{"formula": "PtBa4", "sg": "Cmce", "xc": "r²SCAN+rVV10", "dNN(Ba–Pt) [Å]": 3.07}
{"formula": "Ti9Te16", "sg": "P2/m", "xc": "r²SCAN+rVV10", "dNN(Ti–Te) [Å]": 2.72}
{"formula": "Ag2SrAs2", "sg": "I4/mmm", "xc": "DFT-r2SCAN", "nearest-neighbour As–As distance [Å]": 2.58, "dNN(Ag–As) [Å]": 2.72, "dNN(Sr–As) [Å]": 3.36}
{"formula": "Ta5Nb4Au2", "sg": "P-1", "xc": "DFT-r2SCAN", "dNN(Ta–Nb) [Å]": 2.76, "nearest-neighbour Au–Au distance [Å]": 2.82}
{"formula": "PdCr3P4", "sg": "Pm", "xc": "DFT-r2SCAN", "dNN(Cr–P) [Å]": 2.32, "dNN(Pd–P) [Å]": 2.42}
{"formula": "GaSc4N2S", "sg": "P-6m2", "xc": "DFT-r2SCAN", "dNN(Sc–N) [Å]": 2.24, "dNN(Sc–S) [Å]": 2.60, "dNN(Sc–Ga) [Å]": 2.92}
{"formula": "PaRb3O4", "sg": "P2/c", "xc": "DFT-r2SCAN", "dNN(Pa–O) [Å]": 2.09, "dNN(Rb–O) [Å]": 2.71}
{"formula": "PuCsI6", "sg": "P-1", "xc": "r²SCAN+U", "dNN(Pu–I) [Å]": 2.98, "dNN(Cs–I) [Å]": 3.97}